DFT results

Q: What does PBEsol ΔSCF on r²SCAN+rVV10 geometries give for a Cl atom (in Cl5Ta; bonded to Ta, and to Si of the surface) of reacted TaCl5 (inserted into a surface Si-O bond) on dried a-SiO2 with strained, exposed Si atoms and 1.4 free OH groups per nm² (adsorbed at a surface density of 0.69 × 10¹⁴ per cm²) (remark: its lab check passed, but had no case like this; one small patch, and a learned potential made the glass; the surface is metastable, as it has a lower form; other products may be lower)?
A: The Cl 2p3/2 BE (vs. E_vac of the adsorbate-free surface, one-point calibration to experiment) is 206.07 eV.